Computed values

formula  case  method  remark  mean ICOHP of the intact back bonds to Hf before the modification (lifted surface O bonded to 2 H of the added atoms) [eV]  mean ICOHP of the intact back bonds to Hf after the modification (lifted surface O bonded to 2 H of the added atoms) [eV]
rearranged, initially bare monoclinic HfO2(001) surface at an adsorbed HF coverage of 17.1 nm⁻²  periodic surface cell, 1.05 nm² in area  r2SCAN+rVV10  a rebuilt layer, which a real surface needn't reach; from a provisional projection  -7.37  -3.19